r2SCAN run on hcp Hf (P63/mmc), at 4 GPa finished: electronic density of states near the Fermi level (within about 0.2 eV) = 0.656 states/eV per atom, ⟨v_F⟩ = 4.264 10⁵ m/s, direction-averaged Drude plasma frequency = 4.374 eV, unscreened plasma energy in the basal plane = 4.279 eV, free-carrier plasma energy in the c direction = 4.556 eV, directionally averaged resistivity–mean free path product = 13.82 10⁻¹⁶ Ω m²
LDA run on hcp lithium (P6_3/mmc) finished: electronic density of states near the Fermi level (within about 0.2 eV) = 0.495 states/eV per atom, ⟨v_F⟩ = 7.490 10⁵ m/s
LDA run on tetragonal Pt2Si (diplatinum silicide) (I4/mmm), -1% biaxial strain in the (001) plane finished: electronic density of states near the Fermi level (within about 0.2 eV) = 0.237 states/eV per atom, ⟨v_F⟩ = 11.08 10⁵ m/s, energy difference ΔE with respect to the unstrained lattice = 3.645 meV atom⁻¹, mean in-plane stress σ_∥ (positive = tensile) = -3.890 GPa
r2SCAN run on L12 ScGa3, -1.5% biaxial strain in the (111) plane finished: electronic density of states near the Fermi level (within about 0.2 eV) = 0.406 states/eV per atom, direction-averaged Drude plasma frequency = 7.009 eV, unscreened plasma energy in the basal plane = 6.892 eV, free-carrier plasma energy in the c direction = 7.238 eV, directionally averaged resistivity–mean free path product = 9.391 10⁻¹⁶ Ω m², basal-plane ρλ = 9.789 10⁻¹⁶ Ω m²
PBE run on fcc lanthanum trihydride finished: electronic density of states near the Fermi level (within about 0.2 eV) = 0.022 states/eV per atom
PBEsol run on NaRhO2 (R-3m) finished: electronic density of states near the Fermi level (within about 0.2 eV) = 0.234 states/eV per atom, ⟨v_F⟩ = 1.502 10⁵ m/s
r2SCAN+SOC run on trigonal AgCuAl2 (P3m1) (remark: doubtful) finished: electronic density of states near the Fermi level (within about 0.2 eV) = 0.249 states/eV per atom
LDA run on Hf2ZrCN2 (P-3m1) finished: electronic density of states near the Fermi level (within about 0.2 eV) = 0.269 states/eV per atom
PBEsol run on tetragonal ordered Nb0.5Ta0.5W (P4/mmm) finished: electronic density of states near the Fermi level (within about 0.2 eV) = 0.629 states/eV per atom, ⟨v_F⟩ = 7.423 10⁵ m/s, G_H = 83.54 GPa, Hill-averaged Young's modulus = 226.4 GPa, elastic stiffness c11 = 366.0 GPa, elastic stiffness c12 = 219.0 GPa
r2SCAN run on tetragonal ZrTi2N3 (I4/mmm) finished: electronic density of states near the Fermi level (within about 0.2 eV) = 0.369 states/eV per atom, direction-averaged Drude plasma frequency = 6.591 eV, unscreened plasma energy in the basal plane = 7.578 eV, free-carrier plasma energy in the c direction = 3.936 eV, directionally averaged resistivity–mean free path product = 7.894 10⁻¹⁶ Ω m², basal-plane ρλ = 6.189 10⁻¹⁶ Ω m²
PBE run on cubic Laves phase lanthanum dialuminide (Fd-3m) finished: electronic density of states near the Fermi level (within about 0.2 eV) = 0.637 states/eV per atom
PBE run on trigonal TaAl (P-3m1) finished: electronic density of states near the Fermi level (within about 0.2 eV) = 0.608 states/eV per atom, ⟨v_F⟩ = 4.183 10⁵ m/s
r2SCAN run on TaNb2CN2 (P-6m2) finished: electronic density of states near the Fermi level (within about 0.2 eV) = 0.396 states/eV per atom
LAK run on trigonal In3N2As (P3m1) finished: electronic density of states near the Fermi level (within about 0.2 eV) = 0.139 states/eV per atom
PBEsol run on trigonal Ga2Cu (P-3m1), on the lattice of Al2Cu finished: electronic density of states near the Fermi level (within about 0.2 eV) = 0.281 states/eV per atom, ⟨v_F⟩ = 10.49 10⁵ m/s
r2SCAN run on hexagonal TiAgAl2 (P-6m2) finished: electronic density of states near the Fermi level (within about 0.2 eV) = 0.434 states/eV per atom, ⟨v_F⟩ = 4.072 10⁵ m/s, G_H = 66.71 GPa, Hill-averaged Young's modulus = 167.6 GPa, elastic stiffness c11 = 191.1 GPa, elastic stiffness c12 = 74.17 GPa